Calculated properties

Crystal & Symmetry & System & Method & Remark & Formation energy [eV] \\
\hline
Co3NiSi8 & C2/m & neutral Si vacancy (site 4 of 4), 36-atom cell, from the pure elements & DFT (r2SCAN) & doubtful: it includes the strain energy of another functional's geometry & 2.09 \\
Hf$_{6}$FeGe$_{2}$ & P31m & neutral Hf vacancy (VHf) (14-fold site), 27-atom cell, from the pure elements & DFT (LDA) & doubtful: it includes the strain energy of another functional's geometry & 3.27 \\
MgFeAlO$_{4}$ & Imma & neutral Al antisite on the Mg site (AlMg), 28-atom cell, from the pure elements & DFT (r2SCAN) & - & -0.96 \\
Mg$_{2}$NbIr & F-43m & neutral Mg antisite on the Nb site (MgNb), 64-atom cell, from the pure elements & DFT-PBEsol & - & 0.68 \\
Al$_{6}$BAs$_{7}$ & R3m & neutral As vacancy (VAs) (site 4 of 7), 56-atom cell, from the pure elements & hybrid DFT (HSE06) & doubtful: it includes the strain energy of another functional's geometry & 4.18 \\
Ir$_{2}$PtNiAl$_{4}$ & P4mm & neutral Ni antisite on the Ir site (NiIr) (8-fold site), 32-atom cell, from the pure elements & hybrid DFT (HSE06) & doubtful: it includes the strain energy of another functional's geometry & 1.07 \\
Cd$_{3}$ZnSSe$_{3}$ & Amm2 & neutral Se vacancy (VSe) (next to 3 Cd and 1 Zn), 32-atom cell, from the pure elements & DFT-PBEsol & - & 2.60 \\
La$_{2}$AgAl$_{7}$ & P4mm & neutral Ag vacancy (VAg), 40-atom cell, from the pure elements & rev-vdW-DF2 & doubtful: it includes the strain energy of another functional's geometry & 1.12 \\